[r²SCAN+rVV10] H2 adsorbed on hydroxylated monoclinic HfO2(001), with 7.6 bridging OH per nm², coverage 0.95 per nm², intact: shortest adsorbate-surface H(ads)···Hf(surf) contact (non-bonded) = 2.87 Å, largest change in H-H bond length on adsorption = 0.007 Å